First-principles data

Hf₃Ir₃GaGe₂ in P-62m, no. 189 was studied in r2SCAN meta-GGA, where its C11 equals 372 GPa, its C12 equals 150 GPa, its C13 equals 139 GPa, its C33 equals 321 GPa and its C44 equals 93.9 GPa.

CoFe₃Sb₂(PO₄)₆ in R3, no. 146 was studied in r2SCAN+U, where its C11 equals 107 GPa, its C12 equals 2.2 GPa, its C13 equals 54.2 GPa, its C33 equals 79.0 GPa, its C44 equals 35.3 GPa and its C14 equals -1.0 GPa.

Ca3Pd2Al9 in Immm was studied in r2SCAN meta-GGA, where its C11 equals 156 GPa, its C12 equals 46.6 GPa, its C13 equals 37.7 GPa, its C22 equals 129 GPa, its C23 equals 38.8 GPa and its C33 equals 130 GPa.

Ba3ZnTa2O9 in P-3m1 was studied in r2SCAN meta-GGA, where its C11 equals 268 GPa, its C12 equals 101 GPa, its C13 equals 86.5 GPa, its C33 equals 287 GPa, its C44 equals 61.2 GPa and its C14 equals 21.2 GPa.